Compound	Space group	System	Functional	Result	observed
LuSF	R-3m	-	DFT (PBE)	theoretical smallest valence-to-conduction band separation at the same k-point 3.23 eV	-
PbCl2-type strontium difluoride	-	-	hybrid DFT (HSE06)	theoretical smallest valence-to-conduction band separation at the same k-point 9.42 eV	-
elpasolite Cs2NaLuBr6	Fm-3m	-	r²SCAN+rVV10	theoretical smallest valence-to-conduction band separation at the same k-point 5.01 eV	-
KClO4	P41212	no spin	DFT (r2SCAN)	theoretical smallest valence-to-conduction band separation at the same k-point 6.61 eV	KClO4 (Pnma): band gap 6.0 eV (approximate value)
potassium zirconium fluoride	I4/mmm	-	hybrid DFT (HSE06)	theoretical smallest valence-to-conduction band separation at the same k-point 8.63 eV; crystal density 2.18 g/cm^3; energy above the lowest-energy combination of other phases 34 meV atom⁻¹	K2ZrF6 (C2/c): density 3.58 g/cm³ (293 K)
potassium hexafluoroiridate(V)	R-3	-	DFT (r2SCAN)	theoretical smallest valence-to-conduction band separation at the same k-point 0.50 eV	-
thallium tetracyanoborate	I41/a	-	hybrid DFT (HSE06)	theoretical smallest valence-to-conduction band separation at the same k-point 6.26 eV	-
MgRhF7	Imma	-	hybrid DFT (HSE06)	theoretical smallest valence-to-conduction band separation at the same k-point 2.29 eV	-
HfTiN2Cl2	P21/m	-	hybrid DFT (HSE06)	theoretical smallest valence-to-conduction band separation at the same k-point 2.07 eV	-
Ba2AsCl	R-3m	-	hybrid DFT (HSE06)	theoretical smallest valence-to-conduction band separation at the same k-point 1.73 eV	-
Sc2(BO3)F3	R32	-	hybrid DFT (HSE06)	theoretical smallest valence-to-conduction band separation at the same k-point 7.05 eV; crystal density 3.34 g/cm^3; energy above the lowest-energy combination of other phases 22 meV atom⁻¹	-
Li2ZnB2O5	P1	-	hybrid DFT (HSE06)	theoretical smallest valence-to-conduction band separation at the same k-point 5.68 eV; crystal density 3.04 g/cm^3	-
NaSnN	P63mc	-	hybrid DFT (HSE06)	theoretical smallest valence-to-conduction band separation at the same k-point 2.24 eV	-
Pb2ZnF6	Cm	-	hybrid DFT (HSE06)	theoretical smallest valence-to-conduction band separation at the same k-point 6.23 eV; crystal density 7.25 g/cm^3; energy above the lowest-energy combination of other phases 23 meV atom⁻¹	-
SrHf(BO3)2	P-31c	-	hybrid DFT (HSE06)	theoretical smallest valence-to-conduction band separation at the same k-point 6.98 eV	-
Rb3Mo7S14F3	P-6	-	r²SCAN+rVV10	theoretical smallest valence-to-conduction band separation at the same k-point 1.85 eV	-